Computed values

Task: estimate the r²SCAN+rVV10 result for C7H6INO4S (P21/c).
Answer: volume 11.8 Å³/atom

Task: estimate the r2SCAN meta-GGA result for Zr2AuB2 (Cmmm).
Answer: volume 14.3 Å³/atom

Task: estimate the r²SCAN+rVV10 result for Y5AlTe4 (I4/m).
Answer: volume 28.9 Å³/atom

Q: What does r²SCAN+rVV10 give for NbIBr3Cl (P-1)?
A: The volume is 31.9 Å³/atom.

Q: What does r²SCAN+U give for YbPuSi2O7 (C2)?
A: The volume is 13.3 Å³/atom.

Q: What does r2SCAN meta-GGA give for Ag4Zn4Al (I4/mmm)?
A: The volume is 15.5 Å³/atom.

Q: What does r2SCAN meta-GGA give for Mn4GaAl (P-1)?
A: The volume is 14.4 Å³/atom.

Task: estimate the r2SCAN meta-GGA result for MnPd9In2 (P4/mmm).
Answer: volume 15.6 Å³/atom